PtCuAl (Imm2) by PBEsol -> formation energy -0.61 eV per atom
cubic CaYCuGa intermetallic (F-43m) by SG4 -> formation energy -0.31 eV per atom
tetragonal As$_3$Hf$_2$Si (P-4m2) by r2SCAN -> formation energy -0.80 eV per atom
hexagonal molybdenum diarsenide (P6$_3$/mmc) by HSE06 -> formation energy -0.21 eV per atom
Cs2CuPbF6 (Fm-3m) by r2SCAN -> formation energy -2.50 eV per atom
rhombohedral Cd$_5$SSe$_2$Te$_2$ (R3m) by rVV10 -> formation energy -0.49 eV per atom
Ti2WB6 (R-3m) by RPA@r2SCAN -> formation energy -0.78 eV per atom
MnC2N2S2 (P-1) by r2SCAN+rVV10 -> formation energy -0.15 eV per atom
hexagonal Mo$_3$N (molybdenum nitride) (P-6m2) by RPA@r2SCAN -> formation energy -0.05 eV per atom
BaCaIrAgN (Imma) by r2SCAN -> formation energy -0.54 eV per atom
orthorhombic Ta$_5$Nb$_3$Pt$_2$ intermetallic (Amm2) by r2SCAN -> formation energy -0.24 eV per atom
cubic As$_3$B$_4$N (P-43m) by RPA@r2SCAN -> formation energy 0.03 eV per atom
AgGePSe (R3m) by HSE06 -> formation energy -0.07 eV per atom
tetragonal YRhCuSi$_2$ (yttrium rhodium copper silicide) (I-4m2) by LDA -> formation energy -0.86 eV per atom
orthorhombic AsBiCaMgSr (Cmc2$_1$) by LDA -> formation energy -0.99 eV per atom
orthorhombic GeIr$_2$Sb (Pmc2$_1$) by HSE06 (remark: doubtful: it includes the strain energy of another functional's geometry) -> formation energy -0.43 eV per atom
W2PtIr (Amm2) by r2SCAN+SOC -> formation energy -0.12 eV per atom
triclinic BeCu$_2$GeSeTe$_3$ (P1) by HSE06 -> formation energy -0.33 eV per atom
trigonal CdHgSSe (P3m1) by r2SCAN -> formation energy -0.51 eV per atom
rhombohedral Ba$_2$LuBiO$_6$ (barium lutetium bismuth oxide) (R-3) by LDA (remark: doubtful: it includes the strain energy of another functional's geometry) -> formation energy -2.82 eV per atom
rock-salt InP (Fm-3m) by PET-OMat-S (machine-learned potential) -> formation energy 0.02 eV per atom; vs measured: InP (F-43m): formation enthalpy = -88.7 kJ/mol (298 K)
tetragonal V$_3$Zn intermetallic (P4/mmm) by AM05 -> formation energy -0.01 eV per atom
orthorhombic Mg$_3$Rh$_2$Au intermetallic (Cmmm) by r2SCAN+rVV10 -> formation energy -0.55 eV per atom
trigonal Pb$_3$SeTe$_2$ (P-3m1) by r2SCAN -> formation energy -0.56 eV per atom
cubic Ti$_6$Sn$_2$O (titanium tin oxide) (Fm-3m) by r2SCAN -> formation energy -0.87 eV per atom
Ta5Mo (P-3m1) by HSE06 -> formation energy -0.07 eV per atom
Sn4AsI3Br2 (C2/m, no. 12) by r2SCAN -> formation energy -0.56 eV per atom
trigonal AlIn$_3$P$_2$Sb$_2$ (P3m1) by MS-PBEl -> formation energy -0.16 eV per atom
tetragonal Ta$_2$VSi$_2$ (tantalum vanadium silicide) (P4/mbm) by LDA -> formation energy -0.57 eV per atom
Pb2Ti3O8 (C2/m) by rSCAN (remark: doubtful: it includes the strain energy of another functional's geometry) -> formation energy -2.75 eV per atom
tetragonal Ru$_2$Ni intermetallic (I4/mmm) by HSE06 -> formation energy 0.24 eV per atom
cubic MoZn$_6$ intermetallic (Fm-3m) by PET-MAD-S 1.6 (machine-learned potential) -> formation energy -0.04 eV per atom